First-principles data

At the DFT-PBEsol level, AlN (wurtzite), Hf content 18.8% of cation sites, compensating cation vacancies 6.25% of cation sites (σ = 0, single SQS configuration, Al36Hf9N48) (remark: the same calculation in HSE06 missed its lab check) shows a theoretical energy gap (counting any defect levels) of 2.50 eV.